Crystal	System	Theory	Remark	Result
1.5×10²¹ cm⁻³ As-doped Si$_3$Ge (P-4m2 host, Si-site dopant fraction 4.17%)	ordered alloy, periodic array of neutral dopants, site beside 2 Si and 2 Ge, at the undoped r2SCAN lattice, site symmetry mm2, no spin-orbit coupling	HSE06 on r²SCAN geometries	not checked against measurements; another form is close in energy, and other methods may prefer it	energy of the conduction valley at 0.33 of the way from Γ to Z relative to the band edge (undoped host) 0.180 eV; change on doping in the energy of the conduction valley at 0.33 of the way from Γ to Z relative to the band edge -0.036 eV
C at the (10-13)[1-210] symmetric tilt grain boundary in hcp Ru	interstitial, 4.5 solute atoms per nm²	PBEsol + Landauer transport	the same calculation in r2SCAN missed its lab check on pure metals' clean boundaries; may not be converged	change in specific resistance relative to the clean grain boundary 0.062 fΩ m²; area-specific resistance 0.382 fΩ m²; average probability of electron reflection 40.0 %; conductance per area from the Landauer formula 1.048 ×10¹⁵ S/m²